DFT results

With harmonic transition-state theory on RPBE//rev-vdW-DF2, we obtain for *OH → *H + *O on Ru(0001), O precoverage 11.8 atoms/nm² (slab cell with a surface area of 1.02 nm²) (remark: the layer rearranges into a higher form than its reference, and a lower one may exist) a log10(k_1/s⁻¹), forward step, T = 200 °C of -0.5, a log10(k_1/s⁻¹), forward step, T = 300 °C of 1.9, a log10(k_1/s⁻¹), forward step, T = 400 °C of 3.5 and a log10 of the backward rate constant in site⁻¹ s⁻¹ at 300 °C and unit coverages of 6.0.

Calculations on the surface reaction CH3CH2CHCH2_ads → CH3CHCHCH2_ads + H_ads on single-crystal Rh(111) with harmonic transition-state theory on r2SCAN+rVV10//rev-vdW-DF2 (remark: the same calculation in rev-vdW-DF2 missed its lab check on barriers; the slab's lower magnetic state isn't used) yield a log10(k_1/s⁻¹), forward step, T = 200 °C of 10.2, a log10(k_1/s⁻¹), forward step, T = 300 °C of 10.6, a log10(k_1/s⁻¹), forward step, T = 400 °C of 11.0, a log10 of the backward rate constant in site⁻¹ s⁻¹ at 300 °C and unit coverages of 5.4 and a log10 of the probability of reaction per surface impingement from the gas at 300 °C of 0.0.

With harmonic transition-state theory on r2SCAN+rVV10//rev-vdW-DF2, we obtain for the reaction CHC(O)CF2O* → CHC(O)CFO* + F* on Cu(111) (remark: the same calculation in rev-vdW-DF2 missed its lab check on barriers) a log10(k_1/s⁻¹), forward step, T = 200 °C of 11.0, a log10(k_1/s⁻¹), forward step, T = 300 °C of 11.3, a log10(k_1/s⁻¹), forward step, T = 400 °C of 11.5 and a log10 of the backward rate constant in site⁻¹ s⁻¹ at 300 °C and unit coverages of 6.2.

With harmonic transition-state theory on r2SCAN+rVV10//rev-vdW-DF2, we obtain for scission of CH3F* into CH3* and F* on the (100) face of the δ phase of Ni2Si terminated by Ni (axes b < a < c) (remark: the same calculation in rev-vdW-DF2 missed its lab check on barriers) a log10(k_1/s⁻¹), forward step, T = 200 °C of 0.5, a log10(k_1/s⁻¹), forward step, T = 300 °C of 2.5, a log10(k_1/s⁻¹), forward step, T = 400 °C of 3.9, a log10 of the backward rate constant in site⁻¹ s⁻¹ at 300 °C and unit coverages of -9.2 and a log10 of the probability of reaction per surface impingement from the gas at 300 °C of -8.2.

With harmonic transition-state theory on RPBE//rev-vdW-DF2, we obtain for *MoOF → *MoF + *O on Mo(110) predosed with carbon to 8.9 atoms nm⁻² (slab cell with a surface area of 1.12 nm²) (remark: the surface itself rearranges; the layer rearranges into a higher form than its reference, and a lower one may exist; an adsorbed state may be short-lived; the layer has a lower arrangement that the search missed; may include a further rebuilding of the surface) a log10(k_1/s⁻¹), forward step, T = 200 °C of 13.0, a log10(k_1/s⁻¹), forward step, T = 300 °C of 13.0 and a log10(k_1/s⁻¹), forward step, T = 400 °C of 12.9.

Calculations on the reaction Al(CH3)3Cl* + Ti(CH3)Cl2* → Ti(CH3)2Cl2* + Al(CH3)2Cl* on Al-terminated Al3Ti(110) with harmonic transition-state theory on r2SCAN+rVV10//rev-vdW-DF2 (remark: the same calculation in rev-vdW-DF2 missed its lab check on barriers; may include the slab's own magnetism; the saddle is only one stage's, and another may be higher; DFT didn't follow the whole path) yield a log10(k_f/s⁻¹) at 200 °C, per site at unit coverages of 8.8, a log10(k_f/s⁻¹) at 300 °C, per site at unit coverages of 9.3 and a log10(k_f/s⁻¹) at 400 °C, per site at unit coverages of 9.7.

Calculations on the surface step SiClOC(CH3)(CHC(CH3)(O))* → SiOC(CH3)(CHC(CH3)(O))* + Cl* on the Si-terminated CoSi2(111) surface with harmonic transition-state theory on rev-vdW-DF2 (remark: this method missed its lab check on barriers) yield a log10(k_1/s⁻¹), forward step, T = 200 °C of 2.1, a log10(k_1/s⁻¹), forward step, T = 300 °C of 4.0, a log10(k_1/s⁻¹), forward step, T = 400 °C of 5.3 and a log10 of the backward rate constant in site⁻¹ s⁻¹ at 300 °C and unit coverages of 7.0.

With harmonic transition-state theory on rev-vdW-DF2, we obtain for the reaction CH2C(CH)CH2* → CH2C(C)CH2* + H* on Si-terminated tetragonal MoSi2(112) (remark: this method missed its lab check on barriers) a log10(k_1/s⁻¹), forward step, T = 200 °C of 1.9, a log10(k_1/s⁻¹), forward step, T = 300 °C of 4.0, a log10(k_1/s⁻¹), forward step, T = 400 °C of 5.5 and a log10 of the backward rate constant in site⁻¹ s⁻¹ at 300 °C and unit coverages of 1.9.

Calculations on scission of surface-bound CH3CH(CH3)NCHCHNC(CH2)CH3 into surface-bound CH3CH(CH3)NCHCHN and CH3CCH2 on the Ni/Si termination of NiSi(111) with harmonic transition-state theory on rev-vdW-DF2 (remark: this method missed its lab check on barriers) yield a log10(k_1/s⁻¹), forward step, T = 200 °C of 0.1, a log10(k_1/s⁻¹), forward step, T = 300 °C of 2.5, a log10(k_1/s⁻¹), forward step, T = 400 °C of 4.2, a log10 of the backward rate constant in site⁻¹ s⁻¹ at 300 °C and unit coverages of -1.4 and a log10 of the probability of reaction per surface impingement from the gas at 300 °C of 0.0.

Calculations on the reaction cyclo[CH(SiH2)CHCHCHCH]* → (Cp)* + SiH2* on Si-terminated TaSi2(10-12) with harmonic transition-state theory on r2SCAN+rVV10//rev-vdW-DF2 (remark: the same calculation in rev-vdW-DF2 missed its lab check on barriers) yield a log10(k_1/s⁻¹), forward step, T = 200 °C of 2.5, a log10(k_1/s⁻¹), forward step, T = 300 °C of 4.6, a log10(k_1/s⁻¹), forward step, T = 400 °C of 6.0 and a log10 of the backward rate constant in site⁻¹ s⁻¹ at 300 °C and unit coverages of 6.2.

With harmonic transition-state theory on RPBE//rev-vdW-DF2, we obtain for the surface reaction AlH3* → AlH2* + H* on the Al-terminated γ-TiAl(110) surface a log10(k_1/s⁻¹), forward step, T = 200 °C of 12.5, a log10(k_1/s⁻¹), forward step, T = 300 °C of 12.5, a log10(k_1/s⁻¹), forward step, T = 400 °C of 12.5, a log10 of the backward rate constant in site⁻¹ s⁻¹ at 300 °C and unit coverages of 8.9 and a log10 of the probability of reaction per surface impingement from the gas at 300 °C of 0.0.

Calculations on scission of surface-bound SiHCH3 into surface-bound CH3 and SiH on the Co/Si termination of CoSi(100) with harmonic transition-state theory on rev-vdW-DF2 (remark: this method missed its lab check on barriers) yield a log10(k_1/s⁻¹), forward step, T = 200 °C of 2.2, a log10(k_1/s⁻¹), forward step, T = 300 °C of 4.0, a log10(k_1/s⁻¹), forward step, T = 400 °C of 5.3 and a log10 of the backward rate constant in site⁻¹ s⁻¹ at 300 °C and unit coverages of 8.2.

With harmonic transition-state theory on rev-vdW-DF2, we obtain for the reaction Ti(CH3)2Cp2* + H* → Ti(CH3)Cp2* + CH4* on Si-terminated C54-TiSi2(111) (remark: this method missed its lab check on barriers) a log10(k_f/s⁻¹) at 200 °C, per site at unit coverages of 2.5, a log10(k_f/s⁻¹) at 300 °C, per site at unit coverages of 4.3, a log10(k_f/s⁻¹) at 400 °C, per site at unit coverages of 5.6 and a log10 of the backward rate constant in site⁻¹ s⁻¹ at 300 °C and unit coverages of -6.1.

Calculations on the reaction HI* → H* + I* on Al/Co-terminated CoAl(110) with harmonic transition-state theory on rev-vdW-DF2 (remark: this method missed its lab check on barriers; the saddle is mainly another motion than the bond's breaking) yield a log10(k_1/s⁻¹), forward step, T = 200 °C of 12.2, a log10(k_1/s⁻¹), forward step, T = 300 °C of 12.2, a log10(k_1/s⁻¹), forward step, T = 400 °C of 12.2, a log10 of the backward rate constant in site⁻¹ s⁻¹ at 300 °C and unit coverages of -7.0 and a log10 of the probability of reaction per surface impingement from the gas at 300 °C of 0.0.

With harmonic transition-state theory on r2SCAN+rVV10//rev-vdW-DF2, we obtain for the surface reaction SiCl2(CH3)2_ads → SiCl(CH3)2_ads + Cl_ads on single-crystal W(110) (remark: the same calculation in rev-vdW-DF2 missed its lab check on barriers) a log10(k_1/s⁻¹), forward step, T = 200 °C of 7.8, a log10(k_1/s⁻¹), forward step, T = 300 °C of 8.6, a log10(k_1/s⁻¹), forward step, T = 400 °C of 9.2, a log10 of the backward rate constant in site⁻¹ s⁻¹ at 300 °C and unit coverages of -9.3 and a log10 of the probability of reaction per surface impingement from the gas at 300 °C of -0.8.

With harmonic transition-state theory on r2SCAN+rVV10//rev-vdW-DF2, we obtain for the reaction CH2CHCH2* + O* → CH2CCH2* + OH* on Ir(211) (remark: the same calculation in rev-vdW-DF2 missed its lab check on barriers; a much lower path may exist) a log10(k_f/s⁻¹) at 200 °C, per site at unit coverages of -10.5, a log10(k_f/s⁻¹) at 300 °C, per site at unit coverages of -6.5, a log10(k_f/s⁻¹) at 400 °C, per site at unit coverages of -3.7 and a log10 of the backward rate constant in site⁻¹ s⁻¹ at 300 °C and unit coverages of -2.6.